First-principles data

Q: What does HSE06 on r²SCAN geometries give for an In atom (neighbours O at 2.01, 2.06, 2.19, 2.20 and 2.40 Å; nearest metal In at 3.17 Å; 3.94 Å from the defect) at an O vacancy holding two H (charge +1; as one H on metal and a hydroxyl; the missing O was bonded to 2 In and 1 Ga; nearest metals Ga at 1.9 Å, In at 2.4 Å, In at 2.5 Å, Zn at 3.2 Å and Zn at 3.7 Å) in amorphous In-Ga-Zn oxide (In:Ga:Zn = 5:1:6) (remark: a learned potential made the glass; this form is never the stable one in HSE06)?
A: The net s spin on the atom (in its PAW sphere) is 0.003 electrons, the net p spin on the atom (in its PAW sphere) is 0.001 electrons and the net d spin on the atom (in its PAW sphere) is 0.000 electrons.

Q: What does transition-state theory on r²SCAN+rVV10 give for the reaction [C2H3O2]* + MoCl5 → Cl* + [C2H3O2]MoCl4* at a full inhibitor layer of acetic acid (bound by AcOH → C2H3O2* + ½ H2; 7.6 per nm²) on Ru (0001), bare (1.57 nm² periodic slab, gas held at 10 Pa) (remark: not checked against measurements; each molecule is taken to wait as the bound ion; the adsorbed precursor is ionized, so this holds only at about one per cell; with estimated vibrations)?
A: The log10 of the prefactor of the reaction from the adsorbed state in s⁻¹ (400 °C) is 11.4 and the log10 of the rate constant of the reaction from the adsorbed state in s⁻¹ (400 °C) is -5.9.

Q: What does transition-state theory on PBE0-D3(BJ) give for the gas-phase reaction SiF3(NHEt) → SiHF3 + HN=CHMe (remark: not checked against measurements)?
A: The log10 of the high-pressure rate constant in s⁻¹ (200 °C) is -20.1, the log10 of the high-pressure rate constant in s⁻¹ (300 °C) is -14.4 and the log10 of the high-pressure rate constant in s⁻¹ (400 °C) is -10.3.

Q: What does r²SCAN-D4/SMD//B3LYP-D4 with 12 explicit outer waters give for the aqueous equilibrium [Hf(OH)6]²⁻ + H2O2 ⇌ [Hf(O2)(OH)4(H2O)]²⁻ + H2O (ligand, in any protonation state: peroxide) (remark: not checked against measurements, and ωB97M-V/SMD's mean absolute error on binding constants is 1.8 log units; a structure keeps a stray imaginary mode)?
A: The log10 of the equilibrium constant at 25 °C is 6.1.

Q: What does r²SCAN+rVV10 give for the reaction MeSH → CH3S* + H* (by C-H scission; MeSH = methanethiol) on Cu (111), bare (lateral cell area: 0.88 nm²)?
A: The Bader charge of the reacting C atom at the transition state is -0.28 e and the Bader charge of the reacting H atom at the transition state is -0.11 e.

Q: What does RPBE ΔSCF on r²SCAN+rVV10 geometries give for a Zr atom (bonded to 4 Cl, and to 4 Al of the surface) of intact adsorbed ZrCl4 on bare (111)-oriented aluminum surface (coverage = 0.91/nm2) (remark: its lab check passed, but had no case like this; its calibration, in a metal, may not carry over; less sure for a transition metal in a compound)?
A: The core-level Zr 3d5/2 binding energy (from the Fermi level, calibrated to one measured line) is 180.23 eV.

Q: What does r²SCAN on HSE06 geometries give for a substitutional beryllium impurity at the silicon site in alpha-quartz silicon dioxide (space group P3$_2$21) (charge -1, spin 1/2, about C1 symmetry, nucleus: O with 2 Si at 1.61 to 1.63 Å, 4.8 Å from the atom with the most spin)?
A: The quadrupole coupling eQVzz/h of ¹⁷O is -5.30 MHz and the net spin on the atom (in its Voronoi cell) is 0.027 electrons.

Task: estimate the r²SCAN result for Ti at the coincidence interface of Cu(111) with O-terminated α-Al2O3(0001) (substituting on the most compressed Cu site, one solute atom per 0.72 nm², matched at 13:4 surface cells, rotated by 13.9°, Al2O3 strained by -4.2% and -4.2%) (remark: not checked against measurements; an idealized interface, with no sites tried inside the Al2O3; the host has moments that may be an artifact; the boundary rebuilt around the solute; the solute relaxes over 1 Å off that site).
Answer: segregation energy from a substitutional site in bulk Cu (negative if bound) -6.07 eV